Within DFT (PBE), TiFe3B4 (Pm) (on the lattice of MnFe3B4) is found to have a density of states within about 0.2 eV of the Fermi level of 0.605 states/eV per atom, a spin polarisation near the Fermi level of 7.17 % and a largest spin moment on one atom of 1.077 μB.
palladium (Fm-3m, No. 225) was studied in DFT (PBE), where its density of states within about 0.2 eV of the Fermi level equals 2.249 states/eV per atom, its mean Fermi velocity equals 2.749 10⁵ m/s, its shear modulus (Hill average) equals 43.93 GPa, its Young's modulus (Hill average) equals 121.2 GPa, its elastic constant C11 equals 200.9 GPa and its elastic constant C12 equals 151.9 GPa. In experiments on it, the shear modulus is 48 GPa (fcc, 293 K), the Young's modulus is 112 GPa, the C11 is 227.1 GPa (cubic, single crystal) and the C12 is 176.1 GPa (fcc).
Within DFT (PBE), Pd2GeSi (Pmc21) (+1.8% shear strain between [001] and [100]) is found to have a density of states within about 0.2 eV of the Fermi level of 0.283 states/eV per atom.
Within DFT (PBEsol), AgCu4NiSn2 (R3m) is found to have a density of states within about 0.2 eV of the Fermi level of 0.310 states/eV per atom.
Within PBE+D3(BJ), TiSnP₂I₂ (Pm, No. 6) is found to have a density of states within about 0.2 eV of the Fermi level of 0.352 states/eV per atom.
ScNbPSe₂ (R3m, No. 160) (at the lattice parameters of ScNbPTe₂) was studied in r²SCAN+rVV10, where its density of states within about 0.2 eV of the Fermi level equals 0.440 states/eV per atom.
Sc₂BN₃ (P-3m1, No. 164) was studied in DFT (LDA), where its density of states within about 0.2 eV of the Fermi level equals 0.016 states/eV per atom.
Within PW91, L10 NiCu (remark: doubtful) is found to have a density of states within about 0.2 eV of the Fermi level of 1.207 states/eV per atom.
CoNi₃Ge₂Si₂ (Pm, No. 6) (+1.5% axial strain in the [001] direction) was studied in DFT (r2SCAN), where its density of states within about 0.2 eV of the Fermi level equals 0.285 states/eV per atom.
Within DFT (PBEsol), TiNb₃Li₄ (Im-3m, No. 229) is found to have a density of states within about 0.2 eV of the Fermi level of 0.534 states/eV per atom.
Within DFT (r2SCAN), α-diplatinum silicide ((001)-plane biaxial strain: +1%, cell clamped out of plane) is found to have a density of states within about 0.2 eV of the Fermi level of 0.254 states/eV per atom, a mean Fermi velocity of 10.47 10⁵ m/s, an energy relative to the unstrained cell of 5.070 meV/atom and a mean in-plane stress, positive in tension of 5.107 GPa.
Zr₂Nb₃N₅ (R-3m, No. 166) (at the lattice parameters of Ti₂Nb₃N₅) was studied in r²SCAN+D3(BJ)-ATM, where its density of states within about 0.2 eV of the Fermi level equals 0.373 states/eV per atom.
Within r²SCAN+rVV10, TiMoS2Te2 (P3m1) is found to have a density of states within about 0.2 eV of the Fermi level of 0.292 states/eV per atom.
HfTa₂NbC₄ (Pmm2, No. 25) was studied in DFT (r2SCAN), where its density of states within about 0.2 eV of the Fermi level equals 0.307 states/eV per atom.
zirconium monosilicide (Cmmm, No. 65) was studied in LAK, where its density of states within about 0.2 eV of the Fermi level equals 0.386 states/eV per atom and its mean Fermi velocity equals 5.636 10⁵ m/s.
Within rVV10, CrPtS₄ (P2/m, No. 10) is found to have a density of states within about 0.2 eV of the Fermi level of 0.461 states/eV per atom, a spin polarisation near the Fermi level of 41.74 % and a largest spin moment on one atom of 2.353 μB.